FeSbO3 (#14) / r2SCAN+U / modulus of rigidity: 30 GPa / E-modulus: 77 GPa
Mg15Hf16OsN32 (#115), temperature: 300, carriers: holes, doping: 19 / DFT-r2SCAN / effective polar-mode energy Epo: 66 meV / longitudinal modulus M passed to AMSET: 425 GPa
TiVO4 (#25) / r2SCAN+rVV10 / ΔHf: -2.94 eV per atom
BaSnSb2 (I4/mcm) / HSE06 with spin-orbit coupling / calculated band-gap energy: 0.00 eV
Zr2TlB3 (#164) / DFT-r2SCAN / net spin moment: 0.06 μ_B/atom
ZnReO3F3(100) (#31) / r2SCAN+rVV10 / ionization potential (semilocal DFT): 8.82 eV / EA (semi-local DFT): 5.25 eV
BN (R3m), (11-20) surface / r2SCAN+rVV10 / ionization potential (IP): 6.89 eV
Y4Sb3O (P4/nmm) / DFT-r2SCAN / cell volume per atom: 25.9 Å3/atom
ordered W0.5Mo0.5O3(001) (#14) / band alignment in G0W0 (on r2SCAN's bands) / G0W0 ionization potential: 9.19 eV / electron affinity χ of the lowest-energy surface from G_0W_0: 5.92 eV
LaRhAl2 (#63) / DFT-r2SCAN / modulus of rigidity: 37 GPa / E-modulus: 97 GPa
wurtzite CoO(10-10) (#186), on: cation / DFT-r2SCAN / E_ads(H2O) on a metal or metalloid ion: -1.07 eV / E_ads(NH3) on a metal or metalloid ion: -1.31 eV / cation-site adsorption energy of H2O relative to that of NH3: 0.24 eV
BaPaTaO6 (Pna21) / DFT-r2SCAN / density: 7.63 g cm⁻³ / energy relative to competing phases: 31 meV atom⁻¹ / cohesive energy of the solid: 7.22 eV per atom
C-type AlP3O9 (#9), copper in an interstitial position (Cu(i)) / r2SCAN, against HSE06's band edges / donor CTL below the CB minimum: 2.74 eV / acceptor charge transition level referenced to the VBM: 5.24 eV / trap depth of the deepest defect level, relative to the nearest band edge: 2.74 eV
Cs2PbW3O12 (#155) / DFT-HSE06 / calculated band-gap energy: 3.94 eV
Mn2Co2PtSb2 (#115) / DFT-r2SCAN / largest atomic magnetic moment: 3.86 μB / saturation magnetisation μ_0M_s: 1.08 T / absolute value of the spin polarization at EF: 17 % / FM stabilisation energy against the most favourable competing order: 12.8 meV per magnetic atom
Ag7S4 (#4) / DFT-r2SCAN / ΔHf: -0.07 eV per atom